First-principles data

Q: What does RPBE give for H at the Σ = 5 (210)[001] symmetric tilt grain boundary in bcc Mo (1.13 solute atoms per nm²) (remark: the same calculation in r2SCAN missed its lab check)?
A: The ΔE_seg of the lowest-energy segregation site vs. the most stable bulk Mo site (negative = favourable) is -0.83 eV.